{"compound": "wurtzite gallium(III) nitride", "space_group": "P63mc", "system": "interstitial Rh atom, charge 0, spin 1/2, about C1 symmetry, nucleus: N with 3 Ga at 1.85 to 2.10 Å and 1 Rh at 1.92 Å, 1.92 Å from the atom with the most spin", "method": "r²SCAN on HSE06 geometries", "remark": "in a test radical the isotropic part was over 25% off the all-electron value", "isotropic ¹⁴N hfcc [MHz]": 18.2, "¹⁴N anisotropic hyperfine constant b (A∥ = a + 2b) [MHz]": 13.4}
{"compound": "hexagonal boron nitride", "system": "interstitial H atom adjacent to a N-on-B antisite defect, at the measured lattice, charge -2, spin 1/2, about C1 symmetry, nucleus: N with 3 B at 1.42 to 1.53 Å, 2.49 Å from the atom with the most spin", "method": "r²SCAN on HSE06 geometries", "remark": "in a test radical the isotropic part was over 25% off the all-electron value", "isotropic ¹⁴N hfcc [MHz]": 7.55, "¹⁴N anisotropic hyperfine constant b (A∥ = a + 2b) [MHz]": 1.17}